| Crystal | Space group | Method | Reflectance at a wavelength of 450 nm [%] | Reflectance at a wavelength of 550 nm [%] | Reflectance at a wavelength of 633 nm [%] | Reflectance at a wavelength of 650 nm [%] |
|---|---|---|---|---|---|---|
| Pt$_{5}$Zn$_{6}$ | Immm | r2SCAN | 53 | 59 | 65 | 66 |
| PdRhTe$_{6}$ | R$\bar{3}$ | r²SCAN+rVV10 | 66 | 65 | 68 | 68 |
| Hf$_{4}$Zr$_{4}$In$_{3}$ | Immm | r2SCAN | 49 | 52 | 55 | 56 |
| Sc3PtAl3Sn2 | P-62m | r2SCAN | 45 | 48 | 53 | 53 |
| SrZnIn$_{6}$ | P4/mmm | r2SCAN | 70 | 66 | 68 | 68 |
| Tm$_{3}$Ni$_{6}$Si$_{2}$ | Im$\bar{3}$m | r2SCAN | 51 | 66 | 69 | 69 |
| SrScAu$_{2}$Ga$_{2}$ | P$\bar{3}$m1 | r2SCAN | 44 | 51 | 51 | 52 |
| VFe$_{4}$Zn | F$\bar{4}$3m | r2SCAN | 55 | 59 | 56 | 56 |
| Ba$_{2}$Pt$_{3}$CuSn$_{4}$ | P$\bar{4}$m2 | r2SCAN | 42 | 60 | 63 | 63 |
| ScPt$_{5}$Al | P4/mmm | r2SCAN | 65 | 56 | 56 | 57 |
| MgCuAs2 | Fmmm | r2SCAN | 35 | 37 | 43 | 47 |
| TiFeAl$_{5}$ | P4/mmm | r2SCAN | 45 | 46 | 52 | 53 |
| La2Pt4AuAl3 | P-4m2 | r2SCAN | 40 | 49 | 57 | 58 |
| Pd2Pt8Al | Immm | r2SCAN | 65 | 71 | 73 | 74 |
| MgIr$_{2}$Si$_{2}$ | I4/mmm | r2SCAN | 47 | 50 | 47 | 47 |
| HfAuGe$_{2}$ | P4/nmm | r2SCAN | 58 | 56 | 60 | 61 |
| LaNbSn$_{3}$ | P6$_{3}$/mmc | r2SCAN | 59 | 56 | 52 | 53 |
| Hf$_{2}$RhGa$_{3}$ | Cm | r2SCAN | 46 | 49 | 53 | 53 |
| K4Pa3SnO12 | Im-3m | r2SCAN | 10 | 9 | 7 | 7 |
| ScCu$_{3}$Zn$_{2}$ | P6$_{3}$/mmc | r2SCAN | 42 | 58 | 67 | 68 |
| MoZn$_{2}$ | Fd$\bar{3}$m | r2SCAN | 60 | 58 | 54 | 55 |
| SmRh$_{2}$Ge$_{2}$ | I4/mmm | r2SCAN | 42 | 46 | 52 | 53 |
| NiPt$_{2}$Sn$_{4}$ | R$\bar{3}$m | r2SCAN | 60 | 57 | 58 | 58 |
| Sr$_{3}$PdAl$_{3}$Si$_{2}$ | P$\bar{6}$2m | r2SCAN | 46 | 55 | 55 | 54 |